{"compound": "GaV3O9", "space_group": "C2/c, no. 15", "system": "element: O", "method": "GGA-PBEsol", "mean ¹⁷O chemical shielding σ_iso [ppm]": -415, "spread of ¹⁷O σ_iso over crystallographic sites [ppm]": 103}